Simulation summary

[LAK on r²SCAN geometries] amorphous oxide of In and Zn in the atomic ratio 5:1, In atom (bonded to 6 O at 2.13 to 2.41 Å), non-defective cell, melt-quench realization 5 (remark: such values missed their lab check, which had only other elements; a learned potential made the glass): nuclear quadrupole interaction constant C_Q(¹¹⁵In) = -174 MHz
[r²SCAN with semicore states] amorphous In-Ga oxide (In:Ga = 1:2), In atom (bonded to 5 O at 2.06 to 2.16 Å), defect-free, quenched sample 8 (remark: such values missed their lab check, which had only other elements; a learned potential made the glass): nuclear quadrupole interaction constant C_Q(¹¹⁵In) = 146 MHz